Crystal & Case & Functional & Remark & Result \\
\hline
reaction MoCpCl* → MoCl* + (Cp)* on Mo(110) & - & harmonic transition-state theory on rev-vdW-DF2 & this method missed its lab check on barriers & decadic logarithm of the forward rate coefficient in s⁻¹ at 200 °C 7.7; decadic logarithm of the forward rate coefficient in s⁻¹ at 300 °C 8.6; decadic logarithm of the forward rate coefficient in s⁻¹ at 400 °C 9.3; log10 of the reverse rate constant in s⁻¹ at 300 °C, per site at unit coverages 11.5 \\
reaction Rh(acac)* + O* → Rh(CH3C(O)CHC(CH2)O)* + OH* on Rh(211) & acac: acetylacetonate & harmonic transition-state theory on rev-vdW-DF2 & this method missed its lab check on barriers & log10 of the forward rate constant in s⁻¹ at 200 °C, per site at unit coverages 2.3; log10 of the forward rate constant in s⁻¹ at 300 °C, per site at unit coverages 4.0; log10 of the forward rate constant in s⁻¹ at 400 °C, per site at unit coverages 5.2; log10 of the reverse rate constant in s⁻¹ at 300 °C, per site at unit coverages -1.3 \\
reaction TiCpCl3* + Al(CH3)3* → Al(CH3)3Cl* + TiCpCl2* on Al-terminated γ-TiAl(110) & - & harmonic transition-state theory on rev-vdW-DF2 & this method missed its lab check on barriers; only an estimate, as no saddle converged & log10 of the forward rate constant in s⁻¹ at 200 °C, per site at unit coverages 7.9; log10 of the forward rate constant in s⁻¹ at 300 °C, per site at unit coverages 8.5; log10 of the forward rate constant in s⁻¹ at 400 °C, per site at unit coverages 8.8; log10 of the reverse rate constant in s⁻¹ at 300 °C, per site at unit coverages 3.7 \\
reaction Al(CH3CH(CH2)CH3)(iPr-amd)* → Al(iPr-amd)* + CH3CH(CH2)CH3* on Al/Ni-terminated NiAl(110) & iPr-amd: N,N'-diisopropylacetamidinate & harmonic transition-state theory on optB88-vdW//rev-vdW-DF2 & the same calculation in rev-vdW-DF2 missed its lab check on barriers & decadic logarithm of the forward rate coefficient in s⁻¹ at 200 °C 6.2; decadic logarithm of the forward rate coefficient in s⁻¹ at 300 °C 7.6; decadic logarithm of the forward rate coefficient in s⁻¹ at 400 °C 8.5; log10 of the reverse rate constant in s⁻¹ at 300 °C, per site at unit coverages 10.1 \\
the reaction Ru(dmbd)(CO)* → Ru(dmbd)* + CO* on Ru(10-15) & dmbd: 2,3-dimethylbutadiene & harmonic transition-state theory on optB88-vdW//rev-vdW-DF2 & the same calculation in rev-vdW-DF2 missed its lab check on barriers & decadic logarithm of the forward rate coefficient in s⁻¹ at 200 °C 10.8; decadic logarithm of the forward rate coefficient in s⁻¹ at 300 °C 11.3; decadic logarithm of the forward rate coefficient in s⁻¹ at 400 °C 11.7; log10 of the reverse rate constant in s⁻¹ at 300 °C, per site at unit coverages 10.6 \\
the reaction Ti(CH3NCH2)* → Ti* + CH3NCH2* on Al-terminated Al3Ti(110) & - & harmonic transition-state theory on RPBE//rev-vdW-DF2 & - & decadic logarithm of the forward rate coefficient in s⁻¹ at 200 °C -3.4; decadic logarithm of the forward rate coefficient in s⁻¹ at 300 °C -0.6; decadic logarithm of the forward rate coefficient in s⁻¹ at 400 °C 1.4; log10 of the reverse rate constant in s⁻¹ at 300 °C, per site at unit coverages 11.6 \\
CHNC* dissociation into CH* and CN* on Ir(111) & - & harmonic transition-state theory on r²SCAN+rVV10//rev-vdW-DF2 & the same calculation in rev-vdW-DF2 missed its lab check on barriers & decadic logarithm of the forward rate coefficient in s⁻¹ at 200 °C 5.9; decadic logarithm of the forward rate coefficient in s⁻¹ at 300 °C 7.1; decadic logarithm of the forward rate coefficient in s⁻¹ at 400 °C 8.0; log10 of the reverse rate constant in s⁻¹ at 300 °C, per site at unit coverages -0.8 \\
the reaction CH2CHC(O)CHCCHC* + O* → CHCHC(O)CHCCHC* + OH* on Ni(111) & - & harmonic transition-state theory on r²SCAN+rVV10//rev-vdW-DF2 & the same calculation in rev-vdW-DF2 missed its lab check on barriers & log10 of the forward rate constant in s⁻¹ at 200 °C, per site at unit coverages -0.1; log10 of the forward rate constant in s⁻¹ at 300 °C, per site at unit coverages 2.2; log10 of the forward rate constant in s⁻¹ at 400 °C, per site at unit coverages 3.8; log10 of the reverse rate constant in s⁻¹ at 300 °C, per site at unit coverages 3.1 \\
BN* + * → B* + N* on Al/Ir-terminated IrAl(110), with * a surface site & - & harmonic transition-state theory on rev-vdW-DF2 & this method missed its lab check on barriers & decadic logarithm of the forward rate coefficient in s⁻¹ at 200 °C -4.1; decadic logarithm of the forward rate coefficient in s⁻¹ at 300 °C -1.1; decadic logarithm of the forward rate coefficient in s⁻¹ at 400 °C 1.0; log10 of the reverse rate constant in s⁻¹ at 300 °C, per site at unit coverages 4.3 \\
BO* → B* + O* on Al-terminated θ-CuAl$_2$(001) & - & harmonic transition-state theory on optB88-vdW//rev-vdW-DF2 & the same calculation in rev-vdW-DF2 missed its lab check on barriers & decadic logarithm of the forward rate coefficient in s⁻¹ at 200 °C 4.6; decadic logarithm of the forward rate coefficient in s⁻¹ at 300 °C 6.0; decadic logarithm of the forward rate coefficient in s⁻¹ at 400 °C 7.0; log10 of the reverse rate constant in s⁻¹ at 300 °C, per site at unit coverages -0.3 \\
the reaction CH3CHCH2* → CH3CHCH* + H* on Si-terminated C49-TiSi2(021) (axes a < c < b) & - & harmonic transition-state theory on RPBE//rev-vdW-DF2 & the barrier may be too low, as DFT didn't follow the whole path & decadic logarithm of the forward rate coefficient in s⁻¹ at 200 °C 3.4; decadic logarithm of the forward rate coefficient in s⁻¹ at 300 °C 5.0; decadic logarithm of the forward rate coefficient in s⁻¹ at 400 °C 6.1; log10 of the reverse rate constant in s⁻¹ at 300 °C, per site at unit coverages 2.8; log10 of the fraction of gas-phase collisions with the surface that lead to reaction at 300 °C -10.6 \\
SiCl$_3$_ads → SiCl$_2$_ads + Cl_ads on silicon-terminated tetragonal MoSi$_2$(112) & - & harmonic transition-state theory on rev-vdW-DF2 & this method missed its lab check on barriers & decadic logarithm of the forward rate coefficient in s⁻¹ at 200 °C 10.1; decadic logarithm of the forward rate coefficient in s⁻¹ at 300 °C 10.5; decadic logarithm of the forward rate coefficient in s⁻¹ at 400 °C 10.8; log10 of the reverse rate constant in s⁻¹ at 300 °C, per site at unit coverages 7.6 \\